Computed values

According to r2SCAN meta-GGA, Y2Ni3ZnSi4 [P-4m2] has an occupation n_4d per Y atom of 2.3, a centroid of the occupied Y 4d PDOS (E_F = 0) of -2.95 eV, an occupation n_3d per Ni atom of 8.9, a centroid of the occupied Ni 3d PDOS (E_F = 0) of -2.45 eV, an occupation n_3d per Zn atom of 9.9 and a centroid of the occupied Zn 3d PDOS (E_F = 0) of -7.84 eV. At the r2SCAN meta-GGA level, Ag6IrBa12 [R-3] shows an occupation n_5p per Ba atom of 6.0, a centroid of the occupied Ba 5p PDOS (E_F = 0) of -14.60 eV, an occupation n_5d per Ir atom of 8.9, a centroid of the occupied Ir 5d PDOS (E_F = 0) of -2.22 eV, an occupation n_4d per Ag atom of 9.9 and a centroid of the occupied Ag 4d PDOS (E_F = 0) of -5.12 eV. According to r²SCAN+rVV10, C6H12CoN8O8 [P-1] has an occupation n_2p per N atom of 2.9, a normalized first moment of the occupied N 2p projected density of states about the VBM of -5.28 eV, an occupation n_1s per H atom of 0.4 and a normalized first moment of the occupied H 1s projected density of states about the VBM of -7.48 eV. According to r2SCAN meta-GGA, InNi4La2Sb3 [P-4m2] has an occupation n_5d per La atom of 2.3, a centroid of the occupied La 5d PDOS (E_F = 0) of -2.55 eV, an occupation n_4f per La atom of 0.2, a centroid of the occupied La 4f PDOS (E_F = 0) of -1.72 eV, an occupation n_3d per Ni atom of 9.0 and a centroid of the occupied Ni 3d PDOS (E_F = 0) of -1.78 eV. At the r2SCAN meta-GGA level, Ba2Pt6GeSi [C2/m] shows an occupation n_5p per Ba atom of 6.0, a centroid of the occupied Ba 5p PDOS (E_F = 0) of -13.24 eV, an occupation n_5d per Pt atom of 9.2, a centroid of the occupied Pt 5d PDOS (E_F = 0) of -3.17 eV, an occupation n_4s per Ge atom of 1.4 and a centroid of the occupied Ge 4s PDOS (E_F = 0) of -9.60 eV. At the r²SCAN+rVV10 level, SrAg2SnSe4 [I222] shows an occupation n_4d per Ag atom of 9.8, a normalized first moment of the occupied Ag 4d projected density of states about the VBM of -4.58 eV, an occupation n_5s per Sn atom of 1.3, a normalized first moment of the occupied Sn 5s projected density of states about the VBM of -9.50 eV, an occupation n_5p per Sn atom of 2.1 and an occupation n_4p per Se atom of 4.8. According to r2SCAN meta-GGA, Al2Ga2Yb [I4/mmm] has an occupation n_5d per Yb atom of 1.8, a centroid of the occupied Yb 5d PDOS (E_F = 0) of -3.91 eV, an occupation n_4f per Yb atom of 13.8, a centroid of the occupied Yb 4f PDOS (E_F = 0) of -0.52 eV, an occupation n_4s per Ga atom of 0.9 and a centroid of the occupied Ga 4s PDOS (E_F = 0) of -7.52 eV. According to r2SCAN meta-GGA, GaPd4Ca2As3 [P-4m2] has an occupation n_4d per Pd atom of 9.3, a centroid of the occupied Pd 4d PDOS (E_F = 0) of -3.51 eV, an occupation n_4s per Ga atom of 1.3, a centroid of the occupied Ga 4s PDOS (E_F = 0) of -6.44 eV, an occupation n_4p per Ga atom of 2.2 and an occupation n_4s per As atom of 1.7.